Calculated properties

Mg2TiSnO6 in R3 by r²SCAN => bulk modulus 166 GPa
Pb2UO5(100) surface in P2/c, against: water by HSE06, as a correction to r²SCAN+rVV10 => ionisation energy by HSE06 5.88 eV, electron affinity by HSE06 2.83 eV
MgAl3PTe4 in P1 by r²SCAN => bulk modulus 39 GPa
ScZr2Co3Sb3 in Imm2 by r²SCAN => formation energy -0.70 eV per atom
RbKBa4O5 in P2/m by r²SCAN+rVV10 => net magnetic moment 0.00 μB per atom
ordered Sr0.5Ca0.5NiBN in Pmma by r²SCAN+rVV10 => density 4.97 g/cm³, energy above competing phases 29 meV/atom, cohesive energy 5.44 eV/atom, states at Fermi level 0.12 per eV per atom
NdThTaSiO8 in C2 by HSE06 (remark: 4f levels left out) => computed band gap 5.59 eV
KB5C in P4mm, (100) surface by r²SCAN => work function 3.00 eV